| Compound | Space group | Case | Method | Result | expt. |
|---|---|---|---|---|---|
| Ag2CuTiO4 | P2/m | - | r²SCAN+U | largest atom-resolved magnetic moment 0.69 Bohr magnetons; spontaneous magnetization 0.00 T; energy of the lowest non-ferromagnetic order relative to the ferromagnetic state -2 meV per magnetic atom | - |
| K2Fe4O7 | P-31m | - | r²SCAN+U | E_form -1.8 eV atom⁻¹ | - |
| BaZnOTe | P6_3mc | compare: mixture | LDA against the same mixture relaxed again | energy above the competing phase assemblage in the local-density approximation -24 meV atom⁻¹ | - |
| BaCaTi2O6 | P4/mmm | - | r²SCANh | high-frequency dielectric constant 5.39; lowest zone-centre optical mode frequency -152 cm^-1; wavenumber of the highest vibrational mode at the Brillouin zone center with TO–LO splitting 875 cm^-1 | - |
| CuIn2PSe2 | I-4m2 | - | r²SCAN+rVV10 | crystallographic density D_x 5.41 g/cm³; signed distance to the hull of all other phases (positive above) 12 meV atom⁻¹; cohesive energy of the solid 3.53 eV atom⁻¹ | - |
| Ba3Mn2RuO9 | Cm | - | r²SCAN+U | net magnetization 0.0 μ_B/atom | - |
| ilmenite sodium metaantimonate | - | - | r²SCANh | calculated band-gap energy 4.6 eV | band gap 3.6 eV (ilmenite) |
| Cd2Si2AsP3 | C2 | - | r²SCAN | compression modulus 79 GPa | - |
| La3Ni2B2N3 | I4/mmm | - | linear response in PBEsol | λ_e-ph 0.45 | - |
| Cu2MgSiTe3S | Cm | - | r²SCAN with independent particles and HSE06's gap | variation of the optical absorption onset with polarisation 0.13 eV; ion-clamped dielectric constant within the independent-particle approximation (IPA) 8.01; theoretical maximum solar cell efficiency for a film 30 nm thick 8.4 %; linear absorption coefficient at a wavelength of 589 nm 3.04 per μm | - |
| Rb2HgSnTe4 | I-42m | - | Boltzmann equation in r²SCAN | proportion of κ_L due to wave-like phonon tunnelling at 300 K (Boltzmann equation, r2SCAN) 14.22 %; max-to-min anisotropy ratio of the phonon thermal conductivity at 300 K from r²SCAN BTE calculations 2.14; 300 K lattice thermal conductivity (LTC) in the lowest-κ direction from r2SCAN Boltzmann transport calculations 0.39 W/(m·K); mean relative phonon linewidth at 300 K (BTE, r2SCAN) 4.68 %; average κ_L at 300 K (BTE, r2SCAN) 0.54 W/(m·K) | - |
| TaGa2 | Cmcm | - | r²SCAN | compression modulus 152 GPa | - |
| AcAs | Fm-3m | - | r²SCAN+rVV10 | E_form -1.8 eV atom⁻¹ | - |
| AlAsO4 | P3121 | - | DD-r²SCANH with spin-orbit coupling | minimum direct energy gap less the fundamental gap with the dielectric-dependent hybrid DD-r²SCANH 0.08 eV | - |
| AuBr2 | P-1 | - | r²SCAN | r2SCAN electron-phonon coupling constant λ at a doping of 0.05 electrons per atom 0.422; logarithmic average phonon frequency ω_log at a doping of 0.05 electrons per atom in r2SCAN 6.1 meV; anisotropic T_c at a doping of 0.05 electrons per atom (r2SCAN) 0.4 K; r2SCAN superconducting T_c for n-type doping of 0.05 electrons/atom 0.3 K | - |
| ThMn6Ga2Sn4 | P6/mmm | - | r²SCAN | E_form -0.2 eV atom⁻¹ | - |
| AsSe2 | P2_1 | temperature: 600, bands: hse06, carriers: electrons, doping: 19 | AMSET without the carriers' screening of phonons (r²SCAN's bands fitted to HSE06's, with spin-orbit coupling) | electron POP scattering rate at 600 K (undoped crystal) 110.3 per ps; n-type Seebeck coefficient S (10¹⁹ cm⁻³, 600 K, AMSET) -366 μV K⁻¹ | - |
| AgNpSe2 | P21/c | - | an independent-particle absorption spectrum (r²SCAN, shifted to HSE06's gap) | calculated offset of the absorption edge above E_g 0.38 eV; birefringence Δn at 589 nm 0.414; refractive index n (λ = 589 nm) 3.66 | - |
| Cu4Mo5O17 | P-1 | - | r²SCAN+U | elastic shear modulus 29 GPa; modulus of elasticity 78 GPa | - |
| BaMg10Ag2 | Fmmm | - | linear response in r²SCAN | λ_e-ph 0.37 | - |
| CrTi2O6 | C2/m | - | r²SCAN+U | net magnetization 0.2 μ_B/atom | - |
| (112)-oriented MnFeGa2 surface | I4/mmm | - | r²SCAN+rVV10 | vacuum work function 4.7 eV | - |
| Sr3Nb2O8 | R-3m | - | r²SCAN with the gap of HSE06, with independent particles | largest principal refractive index in the long-wavelength limit 1.91; effective single-oscillator energy 9.9 eV | - |
| NaSb3O4Cl2 | Amm2 | - | AMSET without the carriers' screening of phonons (r²SCAN's bands fitted to HSE06's, with spin-orbit coupling) | AMSET electron drift mobility at T = 300 K 19 cm² V⁻¹ s⁻¹; AMSET power factor at 300 K and optimal electron doping 1.4 μW/(cm K²); n-type Seebeck coefficient S (10¹⁹ cm⁻³, 300 K, AMSET) -217 μV K⁻¹; peak n-type ZT at 300 K with an assumed lattice thermal conductivity 0.04; AMSET electron mobility along the second-best axis at 300 K 23 cm² V⁻¹ s⁻¹; electron POP scattering rate at 300 K (undoped crystal) 129.1 per ps | - |
| LiSnI3 | Cmc21 | - | HSE06+D3 | frequency of the highest optical mode at Γ calculated with the HSE06 hybrid functional, neglecting LO–TO splitting 335 cm^-1; HSE06-calculated ratio of the strongest infrared line's strength to the summed strength of all lines 23 %; HSE06 I_IR of the most intense line 227 km/mol per formula unit; summed intensity of all IR-active modes per unit volume with the HSE06 hybrid functional 5.40 km/mol per Å³; wavenumber of the most intense infrared band calculated with HSE06 333 cm^-1 | - |
| ThSn2O6 | C2/m | - | r²SCAN | crystallographic density D_x 7.21 g/cm³; signed distance to the hull of all other phases (positive above) 80 meV atom⁻¹; cohesive energy of the solid 5.84 eV atom⁻¹ | - |
| ZrHg | P4/mmm | - | r²SCAN | compression modulus 111 GPa | - |
| Hg2CdS3 | Cc | - | AMSET without the carriers' screening of phonons (r²SCAN's bands fitted to HSE06's, with spin-orbit coupling) | AMSET electron drift mobility at T = 600 K 161 cm² V⁻¹ s⁻¹; AMSET power factor at 600 K and optimal electron doping 3.2 μW/(cm K²); n-type Seebeck coefficient S (10¹⁹ cm⁻³, 600 K, AMSET) -127 μV K⁻¹; peak n-type ZT at 600 K with an assumed lattice thermal conductivity 0.17; AMSET electron mobility along the second-best axis at 600 K 159 cm² V⁻¹ s⁻¹; electron POP scattering rate at 600 K (undoped crystal) 88.3 per ps | - |
| Fe7Ga | I4/mmm | - | r²SCAN | largest atom-resolved magnetic moment 2.71 Bohr magnetons; spontaneous magnetization 2.18 T; unsigned degree of spin polarisation at E_F 35 %; energy of the lowest non-ferromagnetic order relative to the ferromagnetic state 82 meV per magnetic atom | - |
| Mg3CdS4 | P-43m | - | HSEsol | high-frequency dielectric constant 4.14; lowest zone-centre optical mode frequency 83 cm^-1; wavenumber of the highest vibrational mode at the Brillouin zone center with TO–LO splitting 417 cm^-1 | - |
| (100)-oriented double perovskite La2NiOsO6 surface | - | - | r²SCAN | surface energy 1.4 J/m^2 | - |
| CaAuGa | Pnma | - | the bands' velocities (r²SCAN, with PBEsol's spin-orbit correction) | r2SCAN plasma energy including any spin-orbit correction 3.64 eV | - |